Calculated properties

Task: estimate the r2SCAN+rVV10 result for a surface Mo atom (bonded to 10 Mo, and to N and Mo of the adsorbate; 0.1 Å above the adsorbate-free surface's top heavy atom; one of 2 alike) beside intact adsorbed Mo(NMe2)4 on clean Mo(110) surface (θ = 0.89 nm⁻²) (remark: partly dissociated, with a bond stretched by over 18%).
Answer: d_min(Mo–Mo) 2.70 Å, longest Mo–Mo bond 3.20 Å, Mo–N bond length to the adsorbate 2.18 Å and Mo–Mo bond length to the adsorbate 2.79 Å